We ran r2SCAN+D4 on silver substituting for cadmium in cadmium mercury sulfide (CdHg₅S₆) [P1] (site fraction 1/4) and found that its net spin magnetic moment per cell is 1 μ_B and its highest spin magnetic moment among all atomic sites is 0.208 μ_B.
When tellurium substituting for bismuth in intermetallic Sr₃Bi₂ [R3̄] (doped with 8.33% tellurium) is calculated with r2SCAN+D3(BJ)-ATM, the net spin magnetic moment per cell is 0.999 μ_B and the highest spin magnetic moment among all atomic sites is 0.047 μ_B.
When manganese substituting for niobium in scheelite NbYO₄ (site fraction 1/10) is calculated with BLYP, the net spin magnetic moment per cell is 2 μ_B and the highest spin magnetic moment among all atomic sites is 1.594 μ_B.
When Pb substituting for In in InGeI3 [Cmcm] (1 in 6) is calculated with r2SCAN (remark: doubtful), the net spin magnetic moment per cell is 0.250 μ_B and the highest spin magnetic moment among all atomic sites is 0.035 μ_B.
When gallium substituting for cobalt (next to 12 Co) in intermetallic Co₇Al [Fm3̄m] (site fraction 1/28) is calculated with N12 (remark: doubtful), the net spin magnetic moment per cell is 35.94 μ_B.
When Au substituting for Mg in MgZnS2 [P3m1] (1 in 9) is calculated with PBEsol, the net spin magnetic moment per cell is 0.998 μ_B and the highest spin magnetic moment among all atomic sites is 0.247 μ_B.
When rhenium substituting for bismuth in eulytite (Bi₄Si₃O₁₂) (site fraction 1/8) is calculated with r2SCAN, the net spin magnetic moment per cell is 2 μ_B.
We ran rVV10 on Cr substituting for Sn (site 1 of 2) in SnS2 [R-3m] (1 in 12) and found that its net spin magnetic moment per cell is 2.002 μ_B and its highest spin magnetic moment among all atomic sites is 2.607 μ_B.
We ran PBEsol on platinum substituting for zinc in zinc-blende ZnO (site fraction 1/16) (remark: doubtful) and found that its net spin magnetic moment per cell is 2.031 μ_B.
When Nd substituting for La in LaCoH6 [R-3m] (1 in 4) is calculated with PBEsol+SOC, the net spin magnetic moment per cell is 2.947 μ_B, the highest spin magnetic moment among all atomic sites is 2.842 μ_B and the maximum on-site orbital magnetic moment (absolute value) is 2.480 μ_B.
We ran r2SCAN+rVV10 on a neutral tantalum vacancy in scandium tantalum oxide (ScTaO₄) [P2/m] (supercell of 24 atoms) (remark: doubtful: the cell, or its vacuum, may be too small for this result) and found that its net spin magnetic moment per cell is 3 μ_B and its highest spin magnetic moment among all atomic sites is 0.636 μ_B.
We ran HSE06 on P substituting for O (site 5 of 5) in Zn2In2O5 [R3m] (1 in 20) and found that its net spin magnetic moment per cell is 1 μ_B and its highest spin magnetic moment among all atomic sites is 0.310 μ_B.
When indium substituting for zinc in manganese zinc titanium oxide (MnZnTi₂O₆) [R3] (site fraction 1/4) is calculated with HSE06 (remark: doubtful: the run may have ended in a false, metastable or unconverged electronic or spin state), the net spin magnetic moment per cell is 21 μ_B.
When a neutral scandium vacancy (site 2 of 2) in lithium scandium bismuth oxide (LiSc₂BiO₆) [R3] (supercell of 40 atoms) is calculated with EV93, the net spin magnetic moment per cell is 2.994 μ_B and the highest spin magnetic moment among all atomic sites is 0.554 μ_B.
We ran TM on selenium substituting for chlorine (4-fold site) in rubidium gold chloride (RbAuCl₄) [C2/c] (site fraction 1/24) and found that its net spin magnetic moment per cell is 1 μ_B and its highest spin magnetic moment among all atomic sites is 0.526 μ_B.
We ran TASK on Ru substituting for Zr in reidite (ZrSiO4) [I41/a] (1 in 4) and found that its net spin magnetic moment per cell is 2 μ_B and its highest spin magnetic moment among all atomic sites is 1.704 μ_B.
We ran rVV10 on cobalt substituting for hafnium in hafnium sulfide (HfS₃) [P2₁/m] (site fraction 1/8) and found that its net spin magnetic moment per cell is 0.976 μ_B and its highest spin magnetic moment among all atomic sites is 0.485 μ_B.
We ran PBEsol on a neutral Ga vacancy (site 2 of 2) in Sc3Ga3Al2N8 [Cmm2] (32-atom cell) (remark: doubtful: the cell isn't fully relaxed) and found that its net spin magnetic moment per cell is 1 μ_B and its highest spin magnetic moment among all atomic sites is 0.569 μ_B.
We ran PBEsol on Mn substituting for Mg in MgGeP2 [I-42d] (1 in 8) and found that its net spin magnetic moment per cell is 5.001 μ_B and its highest spin magnetic moment among all atomic sites is 3.915 μ_B.
When Ru substituting for V in Mg3V2O8 [Cmce] (1 in 4) is calculated with r2SCAN, the net spin magnetic moment per cell is 1 μ_B and the highest spin magnetic moment among all atomic sites is 0.500 μ_B.
When a neutral nitrogen vacancy (site 1 of 8) in scandium gallium aluminum nitride (ScGa₅Al₂N₈) [Cm] (supercell of 32 atoms) is calculated with LDA (remark: doubtful: the moment doesn't fit the electron count, so bands are partly filled on this k-mesh), the net spin magnetic moment per cell is 0.835 μ_B and the highest spin magnetic moment among all atomic sites is 0.248 μ_B.
When tungsten substituting for yttrium (site 2 of 2) in h-InYO₃ (site fraction 1/6) is calculated with r2SCAN+SOC (remark: doubtful), the net spin magnetic moment per cell is 1.892 μ_B, the highest spin magnetic moment among all atomic sites is 1.507 μ_B and the maximum on-site orbital magnetic moment (absolute value) is 0.388 μ_B.
When magnesium substituting for zirconium (8-fold site) in Zr₃GeO₈ [I4̄2m] (site fraction 1/6) is calculated with PBEsol+U, the net spin magnetic moment per cell is 2 μ_B and the highest spin magnetic moment among all atomic sites is 0.176 μ_B.
When Cr substituting for Bi in Ba2BiTaO6 [R-3] (1 in 4) is calculated with DD-r2SCANH, the net spin magnetic moment per cell is 3 μ_B and the highest spin magnetic moment among all atomic sites is 2.859 μ_B.